First-principles data

r2SCAN ΔSCF on r2SCAN+rVV10 geometries run on Si(100)-(2×1):Cl with Cl–Si–Si–Cl dimers, surface Si atom (bonded to Cl and 2 Si, and to O of the adsorbate; 1.9 Å below the adsorbate-free surface's top heavy atom; one of 2 alike) beside reacted SOCl2 (split into Cl2S (with no bond to the surface) and O (on Si)), coverage 0.85 per nm² (remark: its lab check passed, but had no case like this; other products may be lower) finished: binding energy Eb of the silicon 2p3/2 level with respect to the vacuum level of the surface without adsorbates (calibrated to one measured line) = 106.60 eV, binding energy offset of the silicon 2p3/2 photoemission peak from the substrate's own peak = 1.68 eV, initial-state contribution to the Si 2p3/2 core-level shift relative to the substrate peak = 1.05 eV, relaxation contribution to the Si 2p3/2 chemical shift with respect to the substrate peak = 0.63 eV